Simulation summary

[rev-vdW-DF2] BScN2 in P-3m1 (remark: without LO-TO splitting): highest-frequency Γ mode without LO–TO splitting = 1460 cm⁻¹
[MACE-MPA-0 (machine-learned potential)] RhCo2Pt2Al5 in P4/mmm (remark: without LO-TO splitting): highest-frequency Γ mode without LO–TO splitting = 352 cm⁻¹
[MACE-MPA-0 (machine-learned potential)] CsAlS2 in R-3m (remark: without LO-TO splitting): highest-frequency Γ mode without LO–TO splitting = 379 cm⁻¹
[DFT (PBEsol)] Cs3SO4F in I4/mcm (remark: without LO-TO splitting): highest-frequency Γ mode without LO–TO splitting = 1049 cm⁻¹
[DFT (LDA)] In2PSb in P-4m2 (remark: without LO-TO splitting): highest-frequency Γ mode without LO–TO splitting = 215 cm⁻¹
[PET-MAD-S 1.6 (machine-learned potential)] Cs3H2F in I4/mmm (remark: without LO-TO splitting): highest-frequency Γ mode without LO–TO splitting = 600 cm⁻¹
[DFT (LDA)] CrFe2Ni9 in P4/mmm (remark: without LO-TO splitting): highest-frequency Γ mode without LO–TO splitting = 296 cm⁻¹
[EAM (force field)] Pd6AuCu in P4/mmm (remark: without LO-TO splitting): highest-frequency Γ mode without LO–TO splitting = 209 cm⁻¹
[DFT (PBEsol)] Ti4CdAg in Pmmn (remark: without LO-TO splitting): highest-frequency Γ mode without LO–TO splitting = 280 cm⁻¹
[GFN1-xTB (tight binding)] In6GaAlN8 in P3m1 (remark: without LO-TO splitting): highest-frequency Γ mode without LO–TO splitting = 490 cm⁻¹
[DFT (PBEsol)] MgSn2Sb2 in R-3m (remark: without LO-TO splitting): highest-frequency Γ mode without LO–TO splitting = 173 cm⁻¹
[PET-OMAD-S (machine-learned potential)] Tl2Cu2STe in Amm2 (remark: without LO-TO splitting): highest-frequency Γ mode without LO–TO splitting = 393 cm⁻¹